First-principles data

Q: What does r2SCAN give for Rb2K2CuCdSnAs [Pmma]?
A: The enthalpy of formation is -0.31 eV atom⁻¹.

Q: What does r2SCAN give for MnCaSiS4 [I-4]?
A: The density ρ is 2.72 g/cm^3 and the cohesive energy (E_coh) is 4.43 eV atom⁻¹.

Q: What does r2SCAN give for Pb3TlCa4 [P4/mmm]?
A: The density ρ is 6.88 g/cm^3, the energy above the convex hull of competing phases is 13 meV per atom, the cohesive energy (E_coh) is 2.97 eV atom⁻¹ and the density of states at the Fermi level is 0.44 per eV per atom.

Task: estimate the r2SCAN result for Ga2Sn2O7 [I4/m].
Answer: incompressibility 167 GPa

Task: estimate the r2SCAN result for iron diselenide (FeSe2) [Pa-3].
Answer: magnetization M 0.00 μB/atom

Q: What does HSE06 give for Mg3SrGeN4 [P4_2/m]?
A: The calculated band gap is 3.27 eV.

Task: estimate the r2SCAN result for CaAlTaO5 [C2/c].
Answer: calculated band gap 4.49 eV

Q: What does the Bethe-Salpeter equation for an X-ray absorption spectrum (on r2SCAN's bands) give for OF2 [Aea2] (element: F)?
A: The σ_abs at the first F K-edge XAS peak (BSE) is 5.42 Mb.

Q: What does r2SCAN+U give for Ni3MgO4 [I4/mmm]?
A: The enthalpy of formation is -1.70 eV atom⁻¹.

Q: What does isotropic Eliashberg theory in r2SCAN give for Si2B [I4_1/amd] (spin-orbit: if heavy)?
A: The Tc (iso. Eliashberg, r2SCAN, incl. any SOC correction) is 0.8 K.

Task: estimate the r2SCAN result for BeGeB2N4 [I-42m] (temperature: 300).
Answer: phonon thermal conductivity along the c axis at 300 K from r2SCAN Boltzmann transport calculations 123.42 W/mK

Q: What does HSE06+D3 give for GaSnS3 [P-3m1]?
A: The enthalpy of formation is -0.61 eV atom⁻¹.

Q: What does r2SCAN+U with independent particles and r2SCAN+U's gap, where absorption reaches 1 per μm give for V4Nb2O9 [P3c1] (remark: by direct transitions alone, 0.28 eV above the indirect gap)?
A: The threshold energy hν for an absorption coefficient of 1 per micron is 0.88 eV.

Q: What does r2SCAN give for SnTiHf2B4 [P-6m2]?
A: The magnetization M is 0.00 μB/atom.

Task: estimate the r2SCAN+U result for Ti2NbO3 [P-62m].
Answer: largest atom-resolved magnetic moment 0.76 Bohr magnetons, magnetization 0.00 T, Fermi-level spin polarization magnitude 0.00 % and lowest energy among non-FM spin configurations, referenced to FM -107 meV per magnetic atom

Task: estimate the HSE06 result for beryllium telluride (BeTe) [F-43m] (temperature: 300).
Answer: largest principal value of the lattice thermal conductivity tensor at 300 K (HSE06, phonon BTE) 87.17 W/mK, mean phonon thermal conductivity κph at 300 K for isotopically pure material (Boltzmann transport, HSE06) 189.67 W/mK, four-phonon scattering fraction for heat-carrying phonons at 300 K (BTE, HSE06) 10.4 %, phonon mean free path at which the normalized cumulative κL reaches 0.5 (BTE with HSE06, T = 300 K) 185.9 nm, a-axis lattice thermal conductivity at 300 K (BTE, HSE06) 87.17 W/mK and BTE-calculated LTC along the b axis at 300 K using HSE06 87.17 W/mK

Task: estimate the Boltzmann equation in r2SCAN result for beryllium silicon nitride (BeSiN2) [P-4m2] (temperature: 300).
Answer: directionally averaged lattice contribution to the thermal conductivity at 300 K (DFT, r2SCAN) 271.4 W/mK, lowest directional κL at 300 K (r2SCAN, phonon BTE) 172.84 W/mK, max-to-min anisotropy ratio of the phonon thermal conductivity at 300 K from r²SCAN BTE calculations 1.86, average phonon linewidth-to-frequency ratio at 300 K from the Boltzmann transport equation with r2SCAN 0.13 % and off-diagonal fraction κOD/κL at 300 K (BTE, r2SCAN) 0.03 %

Q: What does r2SCAN, Reuss's bound at 300 K give for Pt2CuCaO6 [Cmmm]?
A: The Reuss bulk modulus KR at 300 K (r2SCAN) is 189.6 GPa.

Task: estimate the r2SCAN result for the (11-20) surface plane of lanthanum metaborate (LaB3O6) [P6_3].
Answer: γ_surf 0.45 J/m²

Q: What does HSE06 give for thiospinel Co2ZnS4 (temperature: 300)?
A: The c-axis lattice thermal conductivity at 300 K from the Boltzmann transport equation with HSE06 is 30.64 W/mK.

Q: What does r2SCAN+rVV10 give for the (100) surface plane of In2LiPTe2 [I-4m2]?
A: The γ_surf is 0.57 J/m².

Task: estimate the r2SCAN result for Pb7GeTe8 [Fm-3m].
Answer: electronic contribution to the dielectric constant 26.34

Task: estimate the PBEsol result for TiNbC2 [P4/mmm].
Answer: shear modulus of elasticity 215 GPa and E 520 GPa

Task: estimate the r2SCAN result for Au5Ca [F-43m].
Answer: intermediate-to-maximum principal plasma frequency ratio 1, flat-surface absorptance averaged over the solar spectrum 38 %, visible light transmittance of a film 10 nm thick 28 %, negative of the ratio of the real to the imaginary part of the permittivity at 633 nm 0.48, reflectance R at λ = 633 nm 62 % and polarization-dependent reflectance difference (633 nm) 0 points

Q: What does r2SCAN+U give for W3Si2O13 [P31m]?
A: The static dielectric constant is 12.5.

Q: What does DD-RSH-CAM give for magnesium silicon nitride (MgSiN2) [P4_12_12]?
A: The calculated smallest vertical gap relative to the band gap Eg, both from DD-RSH-CAM is 0.00 eV.

Task: estimate the r2SCAN, from the optical spectrum result for AlCu3Li8Si4 [P-43m].
Answer: ħω_p (Drude) 4.98 eV

Q: What does r2SCAN+rVV10 give for Ga2Zn6Sb4Te5 [P2_1]?
A: The magnetization M is 0.00 μB/atom.

Task: estimate the r2SCAN, from the Fermi surface result for BaK4Cs [P-3m1].
Answer: average plasma frequency ωp 3.03 eV

Q: What does r2SCAN with independent particles and HSE06's gap, at long wavelengths give for ScHgCsSe3 [Cmcm] (gap: HSE06, wavelength: 589, thickness: 500)?
A: The long-wavelength refractive index (IPA) is 2.54 and the long-wavelength birefringence in the independent-particle approximation is 0.313.

Task: estimate the r2SCAN result for the (001) surface plane of α-magnesium sesquicarbide.
Answer: γ_surf 1.15 J/m²

Task: estimate the PBEsol result for the (3-1-24) surface plane of Ta7Ca6N14 [R-3].
Answer: vacuum work function 2.33 eV